Σ5(210) rhodium grain boundary with sulfur segregated to interstitial site 1 and silicon to the compressed substitutional site by PET-MAD (a learned potential) -> segregation energy per defect -1.32 eV, boundary energy -1.25 J/m², excess volume 1.58 Å
S hopping along O-Si⁴⁺-O at a Si(001)/SiO2 interface, model A (around 30: Si-O-Si 161° and 154°) by PET-MAD (a learned potential) -> formation energy relative to the atom in crystalline Si 2.16 eV, migration barrier 1.41 eV
a Σ17(530) grain boundary in W with Cl in hole 1 by PET-MAD (a learned potential) -> segregation energy per defect -2.70 eV, boundary energy 0.982 J/m², excess volume 0.743 Å
3-fold supercell of the (10-11) ruthenium grain boundary with oxygen occupying interstice 1 by r2SCAN -> segregation energy per defect -0.688 eV, boundary energy 0.292 J/m², excess volume 0.232 Å, specific resistance 0.4931 fΩ m²